Calculated properties

| Compound | Space group | Theory | Result | observed |
|---|---|---|---|---|
| CuNiGeO4 | Imma | r2SCAN+U | mass density 6.00 g/cm³; decomposition energy ΔEd (compound minus competing phases) 52 meV per atom | - |
| MgZr4N5 | R-3m | r²SCAN | mass density 6.45 g/cm³; decomposition energy ΔEd (compound minus competing phases) 42 meV per atom; energy of cohesion 6.64 eV per atom; density of states at the Fermi level 0.25 per eV per atom | - |
| BaAu2GeSe4 | I222 | r2SCAN+rVV10 | mass density 6.94 g/cm³; decomposition energy ΔEd (compound minus competing phases) 12 meV per atom; energy of cohesion 3.86 eV per atom | - |
| Sc4NiBi2 | I4/mcm | r²SCAN | mass density 6.60 g/cm³; decomposition energy ΔEd (compound minus competing phases) 18 meV per atom; energy of cohesion 4.26 eV per atom; density of states at the Fermi level 0.18 per eV per atom | - |
| Zr3GeO8 | I-42m | r²SCAN | mass density 5.97 g/cm³; decomposition energy ΔEd (compound minus competing phases) 2 meV per atom; energy of cohesion 6.91 eV per atom | - |
| Sr3Ni4As4 | C2/m | r²SCAN | mass density 6.21 g/cm³; decomposition energy ΔEd (compound minus competing phases) 42 meV per atom; energy of cohesion 4.00 eV per atom; density of states at the Fermi level 0.61 per eV per atom | - |
| ternary skutterudite Ge3Ir2Se3 | - | r²SCAN | mass density 8.73 g/cm³; decomposition energy ΔEd (compound minus competing phases) -84 meV per atom; energy of cohesion 4.71 eV per atom | IrGe1.5Se1.5 (alloy, skutterudite-type): density = 8.89 g/cm³ (298 K, X-ray diffraction) |
| MnNi6Zn | P4/mmm | r²SCAN | mass density 8.87 g/cm³; decomposition energy ΔEd (compound minus competing phases) 14 meV per atom; energy of cohesion 4.21 eV per atom; density of states at the Fermi level 0.58 per eV per atom | - |
| Sr3Ga3TaSi2O14 | P321 | r²SCAN | mass density 5.11 g/cm³; decomposition energy ΔEd (compound minus competing phases) -19 meV per atom; energy of cohesion 6.01 eV per atom | density = 5.12 g/cm³ (langasite type, single crystal, 298 K) |
| Gd2Cl3 | C2/m | r²SCAN | mass density 5.09 g/cm³; decomposition energy ΔEd (compound minus competing phases) -1 meV per atom; energy of cohesion 4.52 eV per atom | Gd2Cl3 (Cm): density = 5.21 g/cm³ (single crystal, X-ray density, X-ray diffraction) |
| HgCd4O5 | I4/m | r2SCAN+rVV10 | mass density 9.23 g/cm³; decomposition energy ΔEd (compound minus competing phases) 35 meV per atom; energy of cohesion 3.14 eV per atom; density of states at the Fermi level 0.07 per eV per atom | - |
| Ag2Mg2TeO6 | C2/m | r²SCAN | mass density 5.34 g/cm³; decomposition energy ΔEd (compound minus competing phases) 17 meV per atom; energy of cohesion 4.18 eV per atom | - |
| MgAgSb | I-4c2 | r²SCAN | mass density 6.27 g/cm³; decomposition energy ΔEd (compound minus competing phases) 23 meV per atom; energy of cohesion 2.64 eV per atom | - |
| SmAg3Se3 | R-3 | r²SCAN | mass density 6.96 g/cm³; decomposition energy ΔEd (compound minus competing phases) 13 meV per atom | - |
| Ta6MoFe | I4/mmm | r²SCAN | mass density 15.29 g/cm³; decomposition energy ΔEd (compound minus competing phases) 37 meV per atom; energy of cohesion 7.31 eV per atom; density of states at the Fermi level 0.69 per eV per atom | - |
| Ag7Sn | P-6m2 | r2SCAN+rVV10 | mass density 10.29 g/cm³; decomposition energy ΔEd (compound minus competing phases) 1 meV per atom; energy of cohesion 3.21 eV per atom; density of states at the Fermi level 0.25 per eV per atom | - |
| OsAl | Pm-3m | PBEsol | mass density 13.46 g/cm³; decomposition energy ΔEd (compound minus competing phases) 44 meV per atom; density of states at the Fermi level 0.64 per eV per atom | density = 13.288 g/cm³ (X-ray) |
| SrPd2P2 | I4/mmm | r²SCAN | mass density 6.82 g/cm³; decomposition energy ΔEd (compound minus competing phases) 6 meV per atom; energy of cohesion 4.26 eV per atom; density of states at the Fermi level 0.36 per eV per atom | - |
| ScAlN2 | Pmc2_1 | r²SCAN | mass density 3.42 g/cm³; decomposition energy ΔEd (compound minus competing phases) 197 meV per atom; energy of cohesion 6.01 eV per atom | - |
| Hg2Ge2As3P | C2 | r2SCAN+rVV10 | mass density 6.86 g/cm³; decomposition energy ΔEd (compound minus competing phases) 44 meV per atom; energy of cohesion 2.78 eV per atom; density of states at the Fermi level 0.00 per eV per atom | - |
| CdNi2TeO6 | R3 | r2SCAN+U | mass density 6.66 g/cm³; decomposition energy ΔEd (compound minus competing phases) 8 meV per atom | - |
| Ga4SiSb2Se | I-42m | r2SCAN+rVV10 | mass density 5.09 g/cm³; decomposition energy ΔEd (compound minus competing phases) 52 meV per atom; energy of cohesion 3.37 eV per atom | - |
| olivine-type Mg2GeSe4 | - | r²SCAN | mass density 4.33 g/cm³; decomposition energy ΔEd (compound minus competing phases) -14 meV per atom; energy of cohesion 3.48 eV per atom | - |
| Nd2BC | C2/m | rev-vdW-DF2 | mass density 6.08 g/cm³; decomposition energy ΔEd (compound minus competing phases) 0 meV per atom; density of states at the Fermi level 0.59 per eV per atom | - |
| Ta3SBr7 | Cm | r2SCAN+rVV10 | mass density 6.85 g/cm³; decomposition energy ΔEd (compound minus competing phases) -26 meV per atom; energy of cohesion 4.59 eV per atom | - |
| BaYCuS3 | Cmcm | r²SCAN | mass density 4.61 g/cm³; decomposition energy ΔEd (compound minus competing phases) -59 meV per atom; energy of cohesion 5.14 eV per atom | - |
| anti-K2NiF4-type Ca4As2O | - | r²SCAN | mass density 3.42 g/cm³; decomposition energy ΔEd (compound minus competing phases) -51 meV per atom; energy of cohesion 4.37 eV per atom | - |
| Sc4SbTe3 | P6_3/mmc | vdW-DF3-opt2 | mass density 5.66 g/cm³; decomposition energy ΔEd (compound minus competing phases) -1 meV per atom; density of states at the Fermi level 0.58 per eV per atom | - |
| PaTaO5 | C2/c | r²SCAN | mass density 8.23 g/cm³; decomposition energy ΔEd (compound minus competing phases) -9 meV per atom; energy of cohesion 7.57 eV per atom | - |
| olivine-type Ca2SiSe4 | - | r²SCAN | mass density 3.54 g/cm³; decomposition energy ΔEd (compound minus competing phases) 1 meV per atom; energy of cohesion 4.26 eV per atom | - |
| BaAu5Si2 | Pnma | r²SCAN | mass density 11.68 g/cm³; decomposition energy ΔEd (compound minus competing phases) -54 meV per atom; energy of cohesion 4.00 eV per atom; density of states at the Fermi level 0.28 per eV per atom | - |
| Cu2SiS3 | Cmc2_1 | r²SCAN | mass density 3.99 g/cm³; decomposition energy ΔEd (compound minus competing phases) 8 meV per atom; energy of cohesion 4.10 eV per atom | density = 3.81 g/cm³ (high-temperature form) |